Relaxed structures from a DFT study of interstitial Na at the threading edge (a-type) dislocation in ZnO (P63mc)

They can include metastable forms and reference structures, such as a clean host or a free molecule. Learned potentials proposed many of the starting structures, and made any amorphous part.

The defect in the perfect supercell (NaO336Zn336), relaxed in r2SCAN:
673
Lattice="17.7938 -19.6126 0 21.0291 19.6126 0 0 0 10.4225" pbc="T T T"
Zn 19.384 -14.957 0.03
Zn 22.648 -14.941 0
Zn 14.518 -12.073 0.012
Zn 17.827 -12.076 0.015
Zn 21.035 -12.137 0
Zn 1.644 -0.966 0.028
Zn 33.93 -0.995 0.016
Zn 37.203 -0.905 0.029
Zn 3.275 1.86 0.028
Zn 32.273 1.868 0.012
Zn 33.965 4.672 0.015
Zn 17.793 15.868 0.001
Zn 21.027 15.873 0
Na 16.437 -16.963 0.924
O 16.207 -14.972 1.966
O 19.407 -14.934 2.01
O 22.65 -14.941 1.977
O 11.323 -12.141 1.971
O 14.561 -12.146 1.983
O 17.791 -12.137 1.987
O 21.036 -12.133 1.977
O 24.265 -12.14 1.97
O 9.705 -9.34 1.966
O 12.939 -9.337 1.97
O 16.176 -9.334 1.967
O 19.413 -9.334 1.972
O 22.649 -9.334 1.967
O 25.882 -9.339 1.965
O 8.088 -6.54 1.965
O 11.321 -6.535 1.965
O 14.557 -6.534 1.964
O 17.794 -6.533 1.964
O 21.031 -6.533 1.965
O 24.265 -6.535 1.963
O 27.498 -6.539 1.963
O 30.733 -6.542 1.966
O 6.472 -3.739 1.968
O 9.706 -3.734 1.965
O 12.941 -3.733 1.963
O 16.176 -3.732 1.962
O 19.412 -3.732 1.962
O 22.647 -3.732 1.962
O 25.881 -3.735 1.962
O 29.114 -3.738 1.965
O 32.349 -3.74 1.973
O 1.625 -0.925 2.001
O 4.861 -0.939 1.97
O 8.091 -0.934 1.968
O 11.325 -0.932 1.963
O 14.559 -0.931 1.961
O 17.794 -0.931 1.96
O 21.028 -0.931 1.961
O 24.262 -0.932 1.962
O 27.496 -0.934 1.964
O 30.73 -0.936 1.967
O 33.965 -0.935 1.988
O 37.196 -0.936 2.01
O 3.23 1.856 2.001
O 6.478 1.871 1.975
O 9.711 1.87 1.966
O 12.944 1.871 1.962
O 16.177 1.87 1.961
O 19.411 1.87 1.96
O 22.644 1.87 1.961
O 25.878 1.869 1.964
O 29.114 1.868 1.97
O 32.357 1.866 1.984
O 35.629 1.853 1.966
O 8.09 4.671 1.969
O 11.325 4.671 1.964
O 14.56 4.671 1.961
O 17.794 4.671 1.961
O 21.028 4.671 1.961
O 24.263 4.67 1.962
O 27.498 4.67 1.965
O 30.733 4.668 1.971
O 33.965 4.671 1.99
O 9.706 7.471 1.965
O 12.941 7.471 1.962
O 16.176 7.471 1.962
O 19.411 7.471 1.962
O 22.646 7.471 1.962
O 25.881 7.47 1.964
O 29.117 7.469 1.967
O 11.322 10.271 1.964
O 14.557 10.27 1.963
O 17.793 10.271 1.964
O 21.028 10.271 1.965
O 24.264 10.27 1.964
O 27.5 10.269 1.965
O 16.174 13.069 1.968
O 19.411 13.072 1.97
O 22.646 13.071 1.969
O 25.883 13.069 1.967
O 17.791 15.865 1.977
O 21.029 15.871 1.977
O 24.265 15.868 1.975
O 17.766 -17.728 2.371
Zn 14.525 -15.859 2.646
Zn 21.045 -15.877 2.602
Zn 12.931 -13.064 2.612
Zn 16.179 -13.081 2.607
Zn 22.654 -13.07 2.606
Zn 19.425 -13.05 2.609
Zn 11.319 -10.268 2.597
Zn 14.559 -10.26 2.598
Zn 17.793 -10.255 2.604
Zn 21.035 -10.26 2.6
Zn 24.267 -10.27 2.595
Zn 27.5 -10.274 2.592
Zn 9.706 -7.471 2.593
Zn 12.94 -7.463 2.593
Zn 16.176 -7.46 2.593
Zn 19.413 -7.46 2.594
Zn 22.649 -7.465 2.593
Zn 25.881 -7.471 2.592
Zn 29.113 -7.475 2.592
Zn 4.86 -4.679 2.596
Zn 8.092 -4.673 2.593
Zn 11.325 -4.666 2.591
Zn 14.559 -4.663 2.59
Zn 17.794 -4.662 2.59
Zn 21.029 -4.663 2.59
Zn 24.262 -4.667 2.59
Zn 27.494 -4.672 2.591
Zn 30.726 -4.677 2.595
Zn 3.252 -1.879 2.598
Zn 6.482 -1.874 2.599
Zn 9.712 -1.867 2.593
Zn 12.944 -1.864 2.59
Zn 16.177 -1.863 2.589
Zn 19.411 -1.863 2.588
Zn 22.644 -1.865 2.589
Zn 25.876 -1.868 2.59
Zn 29.107 -1.873 2.593
Zn 32.337 -1.877 2.604
Zn 35.572 -1.893 2.609
Zn 4.87 0.924 2.598
Zn 8.1 0.933 2.596
Zn 11.33 0.935 2.592
Zn 14.562 0.937 2.589
Zn 17.794 0.937 2.588
Zn 21.027 0.937 2.588
Zn 24.259 0.935 2.59
Zn 27.49 0.932 2.593
Zn 30.723 0.927 2.598
Zn 33.977 0.934 2.607
Zn 6.48 3.738 2.602
Zn 9.711 3.738 2.594
Zn 12.944 3.738 2.59
Zn 16.177 3.737 2.588
Zn 19.41 3.737 2.588
Zn 22.644 3.737 2.589
Zn 25.877 3.737 2.591
Zn 29.109 3.736 2.597
Zn 32.337 3.737 2.612
Zn 8.092 6.54 2.595
Zn 11.325 6.538 2.591
Zn 14.559 6.537 2.59
Zn 17.793 6.537 2.589
Zn 21.027 6.537 2.589
Zn 24.262 6.537 2.59
Zn 27.496 6.538 2.593
Zn 30.73 6.539 2.599
Zn 12.94 9.337 2.591
Zn 16.175 9.336 2.591
Zn 19.41 9.336 2.591
Zn 22.645 9.336 2.591
Zn 25.881 9.337 2.592
Zn 29.116 9.338 2.594
Zn 14.555 12.134 2.593
Zn 17.792 12.135 2.595
Zn 21.029 12.134 2.595
Zn 24.265 12.135 2.594
Zn 27.502 12.136 2.593
Zn 16.168 14.93 2.6
Zn 19.411 14.932 2.606
Zn 22.649 14.932 2.602
Zn 21.036 17.73 2.602
Zn 1.612 0.936 2.662
Zn 17.874 -15.824 2.819
Zn 37.199 0.838 2.819
O 14.549 -15.873 4.608
O 21.039 -15.863 4.582
O 12.937 -13.076 4.588
O 16.172 -13.066 4.586
O 19.419 -13.059 4.588
O 22.648 -13.07 4.584
O 11.323 -10.272 4.574
O 14.557 -10.258 4.573
O 17.794 -10.262 4.58
O 21.031 -10.263 4.577
O 24.264 -10.27 4.573
O 27.498 -10.274 4.57
O 9.708 -7.472 4.57
O 12.941 -7.463 4.57
O 16.177 -7.463 4.57
O 19.412 -7.463 4.571
O 22.646 -7.466 4.57
O 25.879 -7.471 4.569
O 29.113 -7.474 4.569
O 4.863 -4.681 4.574
O 8.093 -4.673 4.571
O 11.326 -4.666 4.569
O 14.56 -4.664 4.568
O 17.794 -4.663 4.567
O 21.028 -4.664 4.568
O 24.261 -4.668 4.568
O 27.494 -4.672 4.568
O 30.727 -4.675 4.572
O 3.257 -1.888 4.574
O 6.479 -1.873 4.577
O 9.712 -1.868 4.57
O 12.944 -1.865 4.567
O 16.177 -1.864 4.566
O 19.411 -1.864 4.566
O 22.644 -1.865 4.566
O 25.876 -1.868 4.568
O 29.109 -1.872 4.571
O 32.342 -1.874 4.58
O 35.578 -1.884 4.587
O 4.88 0.925 4.574
O 8.102 0.932 4.573
O 11.331 0.935 4.569
O 14.562 0.936 4.566
O 17.794 0.937 4.565
O 21.027 0.936 4.566
O 24.259 0.935 4.567
O 27.49 0.932 4.569
O 30.72 0.928 4.574
O 33.959 0.931 4.587
O 6.476 3.737 4.58
O 9.709 3.737 4.571
O 12.943 3.738 4.568
O 16.177 3.738 4.566
O 19.411 3.738 4.566
O 22.645 3.737 4.567
O 25.879 3.736 4.569
O 29.114 3.736 4.574
O 32.35 3.738 4.588
O 8.089 6.539 4.573
O 11.323 6.538 4.569
O 14.558 6.538 4.567
O 17.793 6.538 4.567
O 21.028 6.538 4.567
O 24.263 6.537 4.568
O 27.499 6.536 4.571
O 30.735 6.536 4.577
O 12.939 9.338 4.568
O 16.175 9.338 4.569
O 19.41 9.338 4.569
O 22.646 9.338 4.569
O 25.883 9.337 4.57
O 29.119 9.337 4.571
O 14.554 12.137 4.571
O 17.791 12.137 4.573
O 21.029 12.138 4.573
O 24.266 12.137 4.572
O 27.505 12.135 4.571
O 16.168 14.934 4.577
O 19.408 14.937 4.583
O 22.649 14.936 4.58
O 21.022 17.727 4.582
O 1.644 0.918 4.693
O 17.797 -15.845 4.782
O 37.179 0.913 4.781
Zn 22.667 -14.933 5.215
Zn 11.313 -12.133 5.208
Zn 14.545 -12.117 5.196
Zn 17.8 -12.123 5.202
Zn 21.043 -12.121 5.213
Zn 24.273 -12.134 5.203
Zn 9.702 -9.337 5.2
Zn 12.934 -9.325 5.199
Zn 16.175 -9.323 5.202
Zn 19.416 -9.325 5.202
Zn 22.653 -9.329 5.202
Zn 25.884 -9.337 5.198
Zn 8.09 -6.54 5.198
Zn 11.321 -6.531 5.197
Zn 14.558 -6.528 5.197
Zn 17.795 -6.527 5.197
Zn 21.031 -6.528 5.197
Zn 24.265 -6.533 5.197
Zn 27.497 -6.539 5.197
Zn 30.73 -6.544 5.198
Zn 6.477 -3.743 5.2
Zn 9.709 -3.734 5.197
Zn 12.942 -3.731 5.196
Zn 16.177 -3.729 5.195
Zn 19.411 -3.729 5.195
Zn 22.646 -3.731 5.195
Zn 25.878 -3.735 5.196
Zn 29.109 -3.741 5.198
Zn 32.343 -3.748 5.202
Zn 1.631 -0.99 5.188
Zn 33.958 -0.95 5.202
Zn 4.866 -0.942 5.209
Zn 8.098 -0.935 5.2
Zn 11.329 -0.932 5.197
Zn 14.561 -0.93 5.194
Zn 17.794 -0.929 5.194
Zn 21.027 -0.93 5.194
Zn 24.26 -0.932 5.195
Zn 27.49 -0.936 5.197
Zn 30.72 -0.941 5.203
Zn 3.29 1.883 5.188
Zn 6.495 1.868 5.204
Zn 9.719 1.87 5.199
Zn 12.947 1.871 5.195
Zn 16.178 1.871 5.194
Zn 19.41 1.871 5.194
Zn 22.642 1.87 5.194
Zn 25.872 1.869 5.196
Zn 29.1 1.868 5.199
Zn 32.324 1.867 5.197
Zn 8.099 4.673 5.202
Zn 11.329 4.671 5.197
Zn 14.561 4.671 5.195
Zn 17.794 4.671 5.194
Zn 21.027 4.67 5.194
Zn 24.26 4.67 5.196
Zn 27.492 4.67 5.199
Zn 30.722 4.673 5.209
Zn 33.947 4.682 5.236
Zn 9.709 7.473 5.198
Zn 12.942 7.47 5.196
Zn 16.176 7.47 5.195
Zn 19.41 7.469 5.195
Zn 22.645 7.469 5.196
Zn 25.879 7.47 5.197
Zn 29.112 7.472 5.2
Zn 11.323 10.271 5.197
Zn 14.556 10.268 5.197
Zn 17.792 10.267 5.198
Zn 21.028 10.267 5.198
Zn 24.264 10.267 5.198
Zn 27.499 10.268 5.198
Zn 16.171 13.062 5.202
Zn 19.41 13.062 5.203
Zn 22.648 13.063 5.202
Zn 25.886 13.063 5.2
Zn 17.783 15.853 5.213
Zn 21.031 15.852 5.215
Zn 24.276 15.855 5.205
Zn 17.815 -17.758 5.258
Zn 16.132 -14.905 5.258
Zn 19.473 -14.899 5.257
Zn 37.198 -1.01 5.256
Zn 35.533 1.885 5.257
O 16.127 -14.896 7.241
O 19.448 -14.913 7.23
O 22.657 -14.935 7.194
O 11.317 -12.137 7.187
O 14.532 -12.11 7.175
O 17.809 -12.123 7.183
O 21.038 -12.127 7.192
O 24.269 -12.136 7.181
O 9.702 -9.338 7.178
O 12.928 -9.324 7.177
O 16.175 -9.329 7.181
O 19.419 -9.326 7.179
O 22.652 -9.332 7.179
O 25.884 -9.338 7.176
O 8.087 -6.539 7.176
O 11.318 -6.53 7.175
O 14.557 -6.53 7.175
O 17.795 -6.53 7.175
O 21.033 -6.53 7.175
O 24.266 -6.534 7.175
O 27.498 -6.539 7.174
O 30.732 -6.545 7.176
O 6.473 -3.74 7.179
O 9.705 -3.733 7.175
O 12.941 -3.731 7.173
O 16.177 -3.731 7.172
O 19.412 -3.731 7.172
O 22.647 -3.731 7.173
O 25.88 -3.735 7.173
O 29.113 -3.74 7.175
O 32.346 -3.75 7.18
O 1.628 -1.015 7.17
O 33.962 -0.958 7.183
O 37.198 -0.983 7.229
O 4.855 -0.936 7.189
O 8.092 -0.933 7.178
O 11.326 -0.931 7.174
O 14.56 -0.93 7.172
O 17.794 -0.93 7.171
O 21.028 -0.93 7.172
O 24.261 -0.932 7.172
O 27.493 -0.935 7.175
O 30.726 -0.939 7.181
O 3.309 1.898 7.17
O 6.498 1.874 7.182
O 9.719 1.872 7.176
O 12.947 1.871 7.173
O 16.178 1.871 7.171
O 19.41 1.871 7.171
O 22.642 1.871 7.172
O 25.872 1.87 7.173
O 29.097 1.871 7.176
O 32.313 1.874 7.175
O 35.523 1.886 7.241
O 8.095 4.674 7.18
O 11.327 4.672 7.175
O 14.56 4.671 7.173
O 17.794 4.671 7.172
O 21.027 4.671 7.172
O 24.261 4.671 7.173
O 27.494 4.671 7.177
O 30.727 4.671 7.187
O 33.963 4.673 7.216
O 9.708 7.472 7.176
O 12.942 7.471 7.174
O 16.176 7.47 7.173
O 19.41 7.47 7.173
O 22.645 7.47 7.173
O 25.879 7.47 7.175
O 29.114 7.47 7.178
O 11.323 10.27 7.174
O 14.557 10.268 7.175
O 17.793 10.269 7.176
O 21.028 10.269 7.176
O 24.263 10.268 7.176
O 27.499 10.268 7.176
O 16.173 13.065 7.18
O 19.41 13.066 7.181
O 22.646 13.065 7.18
O 25.885 13.062 7.177
O 24.273 15.849 7.182
O 17.787 15.861 7.192
O 21.027 15.862 7.194
O 17.817 -17.759 7.358
Zn 17.788 -15.765 7.736
Zn 1.782 0.838 7.658
Zn 37.106 0.88 7.737
Zn 12.93 -13.058 7.819
Zn 22.658 -13.064 7.814
Zn 16.164 -12.989 7.784
Zn 19.427 -13.034 7.845
Zn 11.318 -10.264 7.808
Zn 21.037 -10.254 7.813
Zn 24.269 -10.267 7.807
Zn 27.5 -10.273 7.804
Zn 14.547 -10.238 7.807
Zn 17.8 -10.243 7.807
Zn 9.706 -7.469 7.804
Zn 12.936 -7.454 7.803
Zn 16.177 -7.454 7.804
Zn 19.415 -7.455 7.804
Zn 22.649 -7.462 7.805
Zn 25.881 -7.47 7.803
Zn 29.112 -7.477 7.803
Zn 4.868 -4.69 7.809
Zn 8.094 -4.672 7.804
Zn 11.324 -4.662 7.803
Zn 14.559 -4.66 7.801
Zn 17.794 -4.66 7.801
Zn 21.029 -4.661 7.801
Zn 24.262 -4.666 7.802
Zn 27.493 -4.673 7.802
Zn 30.723 -4.681 7.805
Zn 3.267 -1.912 7.825
Zn 6.484 -1.875 7.806
Zn 9.713 -1.867 7.804
Zn 12.945 -1.864 7.801
Zn 16.177 -1.862 7.8
Zn 19.411 -1.862 7.8
Zn 22.643 -1.864 7.8
Zn 25.874 -1.869 7.801
Zn 29.102 -1.876 7.804
Zn 32.33 -1.889 7.807
Zn 35.559 -1.904 7.845
Zn 4.906 0.928 7.825
Zn 8.113 0.932 7.809
Zn 11.335 0.935 7.803
Zn 14.563 0.937 7.8
Zn 17.794 0.937 7.799
Zn 21.025 0.937 7.8
Zn 24.255 0.935 7.801
Zn 27.48 0.931 7.803
Zn 30.698 0.926 7.807
Zn 33.889 0.9 7.785
Zn 6.486 3.74 7.812
Zn 9.714 3.738 7.806
Zn 12.945 3.738 7.802
Zn 16.177 3.737 7.8
Zn 19.41 3.737 7.8
Zn 22.643 3.737 7.8
Zn 25.874 3.736 7.802
Zn 29.104 3.736 7.808
Zn 32.332 3.735 7.819
Zn 8.094 6.542 7.808
Zn 11.326 6.538 7.803
Zn 14.559 6.537 7.801
Zn 17.793 6.537 7.801
Zn 21.027 6.537 7.801
Zn 24.261 6.537 7.802
Zn 27.494 6.538 7.804
Zn 30.726 6.541 7.81
Zn 12.94 9.336 7.802
Zn 16.175 9.335 7.803
Zn 19.41 9.335 7.803
Zn 22.645 9.335 7.803
Zn 25.88 9.336 7.803
Zn 29.115 9.338 7.805
Zn 14.553 12.132 7.805
Zn 17.791 12.131 7.807
Zn 21.028 12.131 7.807
Zn 24.266 12.132 7.806
Zn 27.504 12.133 7.805
Zn 16.164 14.925 7.813
Zn 19.407 14.925 7.814
Zn 22.651 14.926 7.812
Zn 14.532 -15.862 7.877
Zn 21.06 -15.868 7.851
Zn 21.037 17.712 7.851
Zn 17.928 -17.822 9.566
O 1.752 0.855 9.693
O 17.74 -15.872 9.779
O 21.006 -15.884 9.826
O 12.951 -13.081 9.8
O 19.399 -13.084 9.821
O 22.642 -13.077 9.792
O 16.173 -12.938 9.767
O 11.325 -10.274 9.787
O 21.027 -10.274 9.791
O 24.262 -10.275 9.785
O 27.496 -10.275 9.781
O 14.549 -10.232 9.785
O 17.802 -10.236 9.785
O 9.708 -7.473 9.782
O 12.937 -7.454 9.781
O 16.177 -7.453 9.781
O 19.415 -7.455 9.782
O 22.645 -7.47 9.782
O 25.878 -7.474 9.781
O 29.111 -7.477 9.78
O 4.862 -4.681 9.787
O 8.093 -4.673 9.782
O 11.324 -4.662 9.78
O 14.559 -4.66 9.779
O 17.794 -4.66 9.778
O 21.029 -4.662 9.779
O 24.26 -4.67 9.779
O 27.491 -4.675 9.78
O 30.722 -4.682 9.783
O 3.251 -1.89 9.8
O 6.481 -1.874 9.783
O 9.711 -1.866 9.781
O 12.943 -1.863 9.779
O 16.177 -1.862 9.777
O 19.41 -1.862 9.777
O 22.643 -1.865 9.778
O 25.873 -1.87 9.779
O 29.101 -1.877 9.781
O 32.324 -1.895 9.785
O 35.589 -1.854 9.821
O 4.879 0.93 9.8
O 8.101 0.933 9.786
O 11.33 0.936 9.781
O 14.561 0.937 9.778
O 17.794 0.938 9.777
O 21.026 0.937 9.777
O 24.256 0.935 9.778
O 27.48 0.93 9.781
O 30.694 0.922 9.785
O 33.85 0.868 9.767
O 37.173 0.976 9.778
O 6.466 3.738 9.791
O 9.705 3.738 9.784
O 12.941 3.738 9.779
O 16.176 3.738 9.778
O 19.411 3.738 9.777
O 22.645 3.738 9.778
O 25.88 3.737 9.781
O 29.117 3.735 9.787
O 32.362 3.729 9.801
O 8.085 6.538 9.785
O 11.322 6.538 9.781
O 14.558 6.539 9.779
O 17.793 6.539 9.778
O 21.028 6.539 9.778
O 24.263 6.538 9.78
O 27.5 6.537 9.783
O 30.738 6.535 9.789
O 12.939 9.338 9.78
O 16.176 9.339 9.78
O 19.411 9.34 9.781
O 22.646 9.339 9.781
O 25.882 9.338 9.782
O 29.119 9.335 9.783
O 14.557 12.139 9.783
O 17.794 12.141 9.785
O 21.028 12.141 9.785
O 24.263 12.14 9.784
O 27.504 12.135 9.783
O 16.175 14.943 9.791
O 19.411 14.946 9.792
O 22.643 14.944 9.791
O 21.024 17.766 9.826
O 14.603 -15.902 9.875
Zn 16.151 -14.731 10.353
Zn 11.318 -12.138 10.416
Zn 24.266 -12.14 10.415
Zn 9.702 -9.338 10.411
Zn 12.923 -9.31 10.416
Zn 16.177 -9.313 10.412
Zn 19.426 -9.312 10.417
Zn 22.65 -9.334 10.413
Zn 25.882 -9.34 10.41
Zn 30.728 -6.55 10.411
Zn 8.089 -6.54 10.41
Zn 11.317 -6.526 10.41
Zn 14.557 -6.523 10.409
Zn 17.797 -6.523 10.409
Zn 21.035 -6.524 10.41
Zn 24.264 -6.536 10.408
Zn 27.496 -6.542 10.408
Zn 32.337 -3.763 10.418
Zn 6.477 -3.742 10.413
Zn 9.707 -3.732 10.41
Zn 12.941 -3.728 10.407
Zn 16.177 -3.727 10.406
Zn 19.412 -3.727 10.406
Zn 22.646 -3.73 10.407
Zn 25.877 -3.737 10.407
Zn 29.107 -3.745 10.41
Zn 4.87 -0.944 10.416
Zn 8.096 -0.935 10.413
Zn 11.328 -0.931 10.408
Zn 14.561 -0.929 10.406
Zn 17.794 -0.928 10.405
Zn 21.027 -0.929 10.405
Zn 24.258 -0.932 10.407
Zn 27.486 -0.937 10.409
Zn 30.712 -0.948 10.412
Zn 35.393 1.783 10.353
Zn 6.496 1.872 10.421
Zn 9.718 1.871 10.412
Zn 12.947 1.872 10.408
Zn 16.178 1.872 10.406
Zn 19.41 1.872 10.405
Zn 22.64 1.871 10.406
Zn 25.866 1.871 10.409
Zn 29.083 1.869 10.416
Zn 8.091 4.672 10.414
Zn 11.326 4.671 10.409
Zn 14.56 4.671 10.406
Zn 17.793 4.671 10.406
Zn 21.027 4.671 10.406
Zn 24.26 4.671 10.407
Zn 27.493 4.671 10.41
Zn 30.728 4.671 10.416
Zn 9.706 7.471 10.41
Zn 12.941 7.47 10.407
Zn 16.176 7.471 10.407
Zn 19.41 7.471 10.407
Zn 22.645 7.471 10.407
Zn 25.879 7.471 10.409
Zn 29.114 7.47 10.412
Zn 11.321 10.268 10.409
Zn 14.557 10.269 10.408
Zn 17.793 10.27 10.409
Zn 21.028 10.27 10.409
Zn 24.263 10.27 10.409
Zn 27.499 10.268 10.41
Zn 16.174 13.067 10.413
Zn 19.411 13.07 10.415
Zn 22.646 13.069 10.414
Zn 25.886 13.062 10.413
Zn 24.274 15.851 10.421
